bare MgO(100), surface Mg atom (bonded to 5 O; 2.2 Å below the adsorbate-free surface's top heavy atom) beside reacted SiMe3Cl (split into C3H9Si (on O) and Cl (on Mg)), coverage 0.71 per nm² | PBEsol ΔSCF on r2SCAN+rVV10 geometries (remark: its lab check passed, but had no case like this; its calibration, in a metal, may not carry over; other products may be lower) | binding energy E_b of the magnesium 2p3/2 level with respect to the vacuum level of the surface without adsorbates (calibrated to one measured line): 53.49 eV